First-principles data

Formula & Symmetry & Case & Theory & Remark & Surface energy σ [J m-2] \\
\hline
In3Ga2 & I4/mmm & (100) surface, 3.4 Å film & DFT (PBE) & - & 0.48 \\
C54 TiGe$_2$(100) slab & - & 6.2 Å film & r2SCAN+D3(BJ)-ATM & - & 1.86 \\
MoFeP(010) slab & Pnma, orthorhombic & 7.3 Å film & MACE-MPA-0 (machine-learned potential) & - & 2.55 \\
rocksalt YN(110) slab & - & 6.9 Å film & DFT (PBEsol) & - & 2.19 \\
cubic HgTe(110) slab & F$\bar{4}$3m, cubic & 11.8 Å film & PET-OMat-S (machine-learned potential) & - & 0.10 \\
beta-MoSi2 & P6222 & (0001) surface, 8.8 Å film & PET-MAD-S 1.6 (machine-learned potential) & - & 1.91 \\
InN(110) slab & F$\bar{4}$3m, cubic & 10.6 Å film & DFT (PBEsol) & - & 1.46 \\
Sn2CGe & P63mc & (10-10) surface, 13.5 Å film & DFT (PBE) & doubtful: it includes the strain energy of another functional's geometry & 0.36 \\
CaPbTe$_2$(11$\bar{2}$0) slab & R$\bar{3}$m, rhombohedral & 6.8 Å film & PET-OMat-S (machine-learned potential) & - & 0.52 \\
ordered In$_{0.5}$Ga$_{0.5}$N(11$\bar{2}$0) slab & R$\bar{3}$m, rhombohedral & 9.4 Å film & DFT (PBE) & doubtful: it includes the strain energy of another functional's geometry & 1.41 \\
TiNb$_3$C$_2$N$_2$(11$\bar{2}$0) slab & P$\bar{6}$m2, hexagonal & 6.1 Å film & PET-OMat-S (machine-learned potential) & - & 2.58 \\
C54 TiSi$_2$(001) slab & - & 10.6 Å film & DFT (PBE) & doubtful: it includes the strain energy of another functional's geometry & 1.87 \\
B2 NiAl(110) slab & - & 12.3 Å film & DFT (PBE) & - & 1.59 \\
Na$_2$LiGa$_3$S$_3$Se$_3$(10$\bar{1}$0) slab & P31m, trigonal & 16.7 Å film & PET-OMAD-S (machine-learned potential) & doubtful: the cells may differ in a second way, such as a distortion that only some of them made, so their differences needn't come from the stated change & 0.06 \\
Ru$_2$Ni(11$\bar{2}$0) slab & P$\bar{3}$m1, trigonal & 6.6 Å film & DFT (PBEsol) & - & 2.93 \\
ordered GaP$_{0.5}$Sb$_{0.5}$(100) slab & Pmn2$_1$, orthorhombic & 6.2 Å film & DFT (PBEsol) & doubtful: it includes the strain energy of another functional's geometry & 0.57 \\